RPBE//r2SCAN+rVV10 gives the etch step (*Ge)GeCl3 + *Si-Cl → *Ge-*Si + GeCl4(g), where the two that stay were already bonded before the step (GeCl4 leaving, with a neighbour's Cl; once the site has reacted with 2 HCl) on Si₀.₅Ge₀.₅(100)-2×1 with one Cl saturating the dangling bond of each dimer atom (before its 2.49 Å bond breaks, the reacting Ge has bonded neighbors Cl at 2.15, 2.15, 2.16 Å and Ge at 2.49 Å, simulation cell area 1.22 nm²) (remark: r2SCAN+rVV10 missed its lab check on desorption; includes the strain of a crowded layer; may include the relief of strain in an etched pit; one random arrangement of the alloy) a reaction energy (to the separated products) of -0.09 eV. r2SCAN on HSE06 geometries predicts that Li incorporated on the Al sublattice neighboring Ca incorporated on the Al sublattice in aluminium nitride (charge -2, spin 1/2, about Cs symmetry, nucleus: Ca with 5 N at 2.16 to 2.78 Å, part of the defect, 2.16 Å from the atom with the most spin) has a quadrupole coupling eQVzz/h of ⁴³Ca of 1.88 MHz and a net spin on the atom (in its Voronoi cell) of 0.042 electrons. rev-vdW-DF2 predicts that the band of the O-H stretch of hydrogen-bonded OH bonded to Si (the higher in wavenumber of 2 such; one mode per cell) at the reacting site before the step O-H* + O-MoCl4* → (O)2MoCl3* + HCl (earlier: MoCl5 binds at O-H and loses Cl as HCl) on SiO₂ (amorphous, surface OH: 4.1 nm⁻²) (simulation cell of 1.5 nm²) (remark: such values missed their lab check in r2SCAN+rVV10; one small patch, and a learned potential made the glass) has a harmonic wavenumber of 3538 cm-1. r2SCAN+rVV10//rev-vdW-DF2 gives SiH2Cl adsorbed on Si-terminated C54-TiSi2(111) precovered with 4.4 CH3CH(CH3)O per nm² (1.36 nm² cell) (remark: the same calculation in rev-vdW-DF2 missed its lab check on clean surfaces; the surface itself rearranges; the layer rearranges into a higher form than its reference, and a lower one may exist; the layer has a lower arrangement that the search missed; the search may have missed a lower arrangement of the layer) a formation energy (against SiH4(g), HCl(g) and H2(g)) of -0.30 eV and a change in adsorption energy from the clean surface (positive if weaker) of 1.04 eV. HSE06 predicts that Zn incorporated on the Ga sublattice neighboring Zn incorporated on the Ga sublattice in β-gallium sesquioxide (space group C2/m, #12) (charge -1, spin 1/2, on the Ga site with 4 O at a mean 1.84 Å and the Ga site with 4 O at a mean 1.84 Å, about Cs symmetry, nucleus: Ga with 4 O at 1.83 to 1.86 Å, 3.28 Å from the atom with the most spin, mean of 2 alike) (remark: the isotropic part lacks core polarization) has a principal ⁶⁹Ga hyperfine value (smallest in size) of -10.8 MHz, a principal ⁶⁹Ga hyperfine value (middle in size) of -12.2 MHz and a principal ⁶⁹Ga hyperfine value (largest in size) of -12.3 MHz. r2SCAN+rVV10 gives near-interface V_O, amorphous Al₂O₃ on 1L MoS₂ (2.1 Å into the amorphous Al2O3 from interface 1, total charge +1, reaction: H in the O vacancy → the vacancy + H on a nearby anion) (remark: one path at one site in one model; an end point may not be fully relaxed; may include a change elsewhere in the stack; the path dips below its start; not checked against measurements) a forward barrier of 2.35 eV and a reaction energy (final less initial state) of 1.01 eV. r2SCAN-D4//rev-vdW-DF2 gives solid Fe(C15H19)2 (C15H19 has SMILES CC(C)c1c[c-](C(C)C)c2ccccc12) (molecular crystal, space group P21/c, 4 formula units per primitive cell) (remark: the same calculation in rev-vdW-DF2 missed its lab check on differences between like compounds) a static sublimation energy (no vibrations) of 128.5 kJ/mol, a sublimation enthalpy at 298 K (estimated as the static energy minus 2RT) of 123.5 kJ/mol and a D4 dispersion part of the static sublimation energy of 97.5 kJ/mol. PBEsol predicts that Zn/Ta co-substituted rutile TiO₂ (4 Zn and 8 Ta per 12 f.u., each replacing one Ti) (minimum-energy configuration among those examined, no residual stress, sp. gr. P42/mnm) (remark: not checked against measurements) has a lowest zone-center optical phonon (36-atom cell, no LO-TO splitting) of 34 cm-1 and a highest zone-center optical phonon (36-atom cell, no LO-TO splitting) of 878 cm-1. r2SCAN gives an O atom (bonded to 3 Ga; 3.02 Å from the defect) at an O vacancy (charge +2; the missing O was bonded to 1 In and 2 Ga; nearest metals Ga at 2.1 Å, Ga at 2.3 Å, In at 3.2 Å, In at 3.4 Å and Ga at 3.5 Å) in amorphous In-Ga-Zn oxide (In:Ga:Zn = 1:2:1) (remark: such values missed their lab check; a learned potential made the glass; the structure isn't a minimum in HSE06; includes a lasting rearrangement of the glass) a quadrupole coupling C_Q of ¹⁷O of 4.96 MHz and a field-gradient asymmetry η of 0.68. r2SCAN predicts that Sb diffusion via vacancies in cubic columbium carbide (space group Fm3̄m, #225) (C-site substitutional–vacancy pair, vacancy also on the C site) (remark: not checked against measurements; activation energies built on it missed their lab check) has a migration barrier (in all three dimensions) of 3.19 eV and a top of the highest hop in which the guest moves (above the lowest guest-vacancy pair) of 2.87 eV. rev-vdW-DF2 gives the band of the skeletal bend at C bonded to O and Ru (mixed with the symmetric Ru-C stretch of C bonded to O and Ru; skeletal bend at Ru bonded to three Al and six C; the highest in wavenumber of 3 such; 2 modes per cell) at the reacting site after the step Ru(dmbd)(CO)3 → Ru(dmbd)(CO)2* + CO* (dmbd = 2,3-dimethylbutadiene) on bare Al(111) (1.1 nm² cell) (remark: not checked against measurements; the product may have lower forms) an infrared intensity (per cell, field normal to the surface) of 19 km/mol. binary-encounter-Bethe (BEB) theory on Hartree-Fock orbitals with an ωB97M-V threshold gives gaseous WCl (name: tungsten monochloride) (remark: not checked against measurements; its ionization threshold is unsure) an electron-impact ionization rate coefficient (Maxwellian electrons, kT = 2 eV) of 6.8e-16 m³/s. LAK on r2SCAN geometries gives an O atom (bonded to 2 In, 1 Ga and 1 Zn; 2.89 Å from the defect) at interstitial H (charge +1; as a hydroxyl; nearest metals In at 2.5 Å, In at 2.6 Å, Ga at 2.9 Å, In at 3.2 Å and In at 3.5 Å) in low-density non-crystalline InGaZnO₄ (mass density 5.53 g/cm³) (remark: such values missed their lab check; a learned potential made the glass) a quadrupole coupling C_Q of ¹⁷O of 0.80 MHz. rev-vdW-DF2 predicts that CH₃C(CH₃)CH₃(ads) → CH₃C(CH₂)CH₃(ads) + H(ads) on RuAl(110) with mixed Al/Ru termination (remark: this method missed its lab check) has an activation barrier from the adsorbed reactant of 0.01 eV. r2SCAN gives a Ga atom (bonded to 5 O at 1.79 to 2.27 Å) in amorphous In-Ga-Zn-O (In:Ga:Zn = 1:3:6) (quenched, defect-free, sample ID 5) (remark: such values missed their lab check; a learned potential made the glass; the sign means little, as η is near 1) a quadrupole coupling C_Q of ⁷¹Ga of 27.8 MHz and a field-gradient asymmetry η of 0.92. optB88-vdW on rev-vdW-DF2 geometries predicts that an ordered monolayer of the phosphonic acid C4H11O3P (R-PO(OH)2 → RPO3* + H2, R = butyl) on unmodified tantalum (110) (remark: this kind of calculation missed its lab check) has a packing density with the lowest energy per molecule (out of 3.72, 4.35 and 5.21) of 3.72 molecules/nm².